1. cubic Sc₄Ru₇Ge₆ in Im3̄m, #229, neutral vacant Ge site (Va_Ge), μ_Ge at the Ge-rich limit: r2SCAN formation energy E_f 2.97 eV
2. SrCaSn2O6 in Pmn21, neutral Ca vacancy, Ca-rich: r2SCAN formation energy E_f 10.39 eV
3. Ba3Ca2Si2N6 in C2/c, neutral N vacancy, site 8f at 0.17 0.1 0.66, N-rich: r2SCAN formation energy E_f 3.44 eV
4. Ca2MnCrO6 in P-1, neutral Cr vacancy, site 1h at 0.5 0.5 0.5, Cr-rich: r2SCAN+U formation energy E_f 8.08 eV
5. rhombohedral Al₈C₃N₄ in R3̄m, #166, neutral vacant C site (Va_C), 6c position, (x, y, z) = (0, 0, 0.19), carbon-rich environment: r2SCAN formation energy E_f 0.06 eV
6. rhombohedral Ca₂PdGa in R3m, #160, neutral vacant Pd site (Va_Pd), μ_Pd at the Pd-rich limit: r2SCAN+rVV10 formation energy E_f 1.93 eV
7. MAX-phase Ti₂GaC, neutral vacant Ti site (Va_Ti), μ_Ti at the Ti-rich limit: r2SCAN formation energy E_f 5.47 eV
8. cubic CdZn₃Te₄ in P4̄3m, #215, neutral vacant Te site (Va_Te), μ_Te at the Te-rich limit: r2SCAN+rVV10 formation energy E_f 3.05 eV
9. trigonal CaMgZnF₆ in P3̄1c, #163, neutral vacant Mg site (Va_Mg), μ_Mg at the Mg-rich limit: r2SCAN formation energy E_f 12.66 eV
10. monoclinic NiPtSi₂ in P2₁/m, #11, neutral vacant Si site (Va_Si), Wyckoff position 2e at (0.16, 0.25, 0.92), Si-rich limit: r2SCAN formation energy E_f 1.05 eV
11. triclinic C₁₂H₁₁CdCl₂N₅O₃ in P1̄, #2, neutral vacant Cd site (Va_Cd), μ_Cd at the Cd-rich limit: r2SCAN+rVV10 formation energy E_f 5.43 eV
12. cubic Mo₃Pd₂N in P4₁32, #213, neutral vacant Pd site (Va_Pd), μ_Pd at the Pd-rich limit: r2SCAN formation energy E_f 1.55 eV
13. orthorhombic strontium metavanadate in Pnma, #62, neutral vacant vanadium site (Va_V), 4c position, (x, y, z) = (0.24, 0.25, 0.41), vanadium-rich environment: r2SCAN formation energy E_f 11.01 eV
14. Ti3NiAl2N in Fd-3m, neutral Ni vacancy, Ni-rich: r2SCAN formation energy E_f 3.16 eV
15. cubic TaW in Fd3̄m, #227, neutral vacant W site (Va_W), μ_W at the W-rich limit: r2SCAN formation energy E_f 4.60 eV
16. tetragonal Tm₂Pd₂In in P4/mbm, #127, neutral vacant Pd site (Va_Pd), μ_Pd at the Pd-rich limit: r2SCAN formation energy E_f 1.79 eV